{"compound": "RbBrF2", "space_group": "#166", "system": "-2.25% biaxial strain in the (0001) plane", "method": "HSE", "remark": "without LO-TO splitting", "highest optical phonon frequency at Γ [cm⁻¹]": 477}
{"compound": "Ga3AlNAs3", "space_group": "#25", "method": "GGA-PBEsol", "remark": "without LO-TO splitting", "highest optical phonon frequency at Γ [cm⁻¹]": 449}
{"compound": "ordered In0.5Ga0.5Sb0.75As0.25", "space_group": "#156", "system": "-3% biaxial strain in the (0001) plane", "method": "GGA-PBEsol", "remark": "without LO-TO splitting", "highest optical phonon frequency at Γ [cm⁻¹]": 221}
{"compound": "delta′-niobium(III) nitride", "space_group": "#194", "system": "-0.5% biaxial strain in the (11-20) plane", "method": "GGA-PBEsol", "remark": "without LO-TO splitting", "highest optical phonon frequency at Γ [cm⁻¹]": 670}
{"compound": "TlAlPAs", "space_group": "R3m", "system": "on the lattice of InAlPAs", "method": "r²SCAN", "remark": "without LO-TO splitting", "highest optical phonon frequency at Γ [cm⁻¹]": 448}
{"compound": "Ta3Nb5Pt2", "space_group": "Amm2", "method": "r²SCAN", "remark": "without LO-TO splitting", "highest optical phonon frequency at Γ [cm⁻¹]": 234}
{"compound": "Ag2HgSiS3Te", "space_group": "Cm", "method": "HSE", "remark": "without LO-TO splitting", "highest optical phonon frequency at Γ [cm⁻¹]": 504}
{"compound": "LaTiPt2Zn", "space_group": "I-4m2", "method": "r²SCAN", "remark": "without LO-TO splitting", "highest optical phonon frequency at Γ [cm⁻¹]": 225}
{"compound": "Cs2AgRhCl6", "space_group": "#164", "method": "GGA-PBEsol", "remark": "without LO-TO splitting", "highest optical phonon frequency at Γ [cm⁻¹]": 314}
{"compound": "Sr2InO3F", "space_group": "#129", "method": "GGA-PBEsol", "remark": "without LO-TO splitting", "highest optical phonon frequency at Γ [cm⁻¹]": 644}
{"compound": "AgCu2Al", "space_group": "#139", "method": "MACE-MPA-0 (machine-learned potential)", "remark": "without LO-TO splitting", "highest optical phonon frequency at Γ [cm⁻¹]": 249}
{"compound": "Pt6AuSb", "space_group": "Fm-3m", "method": "r²SCAN", "remark": "without LO-TO splitting", "highest optical phonon frequency at Γ [cm⁻¹]": 177}
{"compound": "ScAgZnAl", "space_group": "#216", "system": "+1% biaxial strain in the (001) plane", "method": "MACE-MPA-0 (machine-learned potential)", "remark": "without LO-TO splitting", "highest optical phonon frequency at Γ [cm⁻¹]": 231}
{"compound": "Co2PdPt5", "space_group": "#139", "system": "+1.2% uniaxial strain along [001]", "method": "EAM (force field)", "remark": "without LO-TO splitting", "highest optical phonon frequency at Γ [cm⁻¹]": 230}
{"compound": "Na2ZnCl4", "space_group": "Cmmm", "method": "r²SCAN", "remark": "without LO-TO splitting", "highest optical phonon frequency at Γ [cm⁻¹]": 237}
{"compound": "CrGa2S4", "space_group": "#164", "system": "-1.5% biaxial strain in the (0001) plane", "method": "rVV10", "remark": "without LO-TO splitting", "highest optical phonon frequency at Γ [cm⁻¹]": 377}